Simulation summary

compound  symmetry  system  method  remark  result
triclinic C<sub>18</sub>H<sub>12</sub>N<sub>4</sub>  P-1  -  SCC-DFTB+LJ (tight binding)  doubtful  m<sub>h</sub>* (harmonic average over directions) 4.272 m_0
hexagonal La<sub>2</sub>S<sub>2</sub>HF  P-6m2  -  PBEsol  -  m<sub>h</sub>* (harmonic average over directions) 1.037 m_0; Hill shear modulus 51.74 GPa; E<sub>VRH</sub> 130.5 GPa; elastic modulus C<sub>11</sub> 183.3 GPa; elastic modulus C<sub>12</sub> 78.10 GPa
trigonal BaHfSb<sub>2</sub>O<sub>8</sub>  P-3m1  -  LMBJ  doubtful  m<sub>h</sub>* (harmonic average over directions) 3.550 m_0
delafossite InAgO<sub>2</sub>  -  under +1.12% shear between [1-100] and [11-20]  PBEsol  doubtful: the gap is so narrow that the bands may be inverted  m<sub>h</sub>* (harmonic average over directions) 0.934 m_0
trigonal Sr<sub>2</sub>CdH<sub>6</sub>  P-3m1  constrained to the Sr<sub>2</sub>MgH<sub>6</sub> lattice  mBEEF  -  m<sub>h</sub>* (harmonic average over directions) 0.454 m_0
cubic hafnium dioxide (HfO<sub>2</sub>)  Pa-3  constrained to the PtO<sub>2</sub> lattice  HSE06  doubtful  m<sub>h</sub>* (harmonic average over directions) 0.946 m_0
triclinic C<sub>6</sub>Al<sub>2</sub>Cl<sub>10</sub>N<sub>2</sub>Se<sub>4</sub>  P-1  -  r2SCAN+rVV10  doubtful  m<sub>h</sub>* (harmonic average over directions) 4.489 m_0
monoclinic POF  P2<sub>1</sub>  +3.6% [001] uniaxial strain, lateral dimensions fixed  SG4  doubtful  m<sub>h</sub>* (harmonic average over directions) 1.343 m_0